Simulation summary

crystal  space group  functional  average DOS within approximately ±0.2 eV of the Fermi level [states/eV per atom]  VRH shear modulus G [GPa]  isotropic Young's modulus in the Voigt–Reuss–Hill (VRH) scheme [GPa]  elastic stiffness constant C11 [GPa]  elastic stiffness constant C12 [GPa]  elastic stiffness constant C13 [GPa]
Pd2PtSe3Te3  R3, no. 146  rVV10  0.454  24.88  65.62  122.6  49.64  40.54